According to r2SCAN, S at an interstitial site in orthorhombic perovskite GdGaO$_3$ (remark: with the framework broken) has a binding energy for single-S insertion of -5.04 eV.